Compound	Case	Functional	Remark	ΔBE_final(Al 2p3/2) vs. substrate peak [eV]
AlN(0001) slab with three F adatoms per four first-layer Al atoms	surface Al atom (bonded to 3 N, and to Cl of the adsorbate; 1.7 Å below the adsorbate-free surface's top heavy atom) beside reacted SiH2Cl2 (split into ClH2Si (on Al and F) and Cl (on Al)), adsorbed at an areal density of 1.00/nm²	r2SCAN ΔSCF on r2SCAN+rVV10 geometries	its lab check passed, but had no case like this; the slab has an unscreened polarization field; other products may be lower	0.14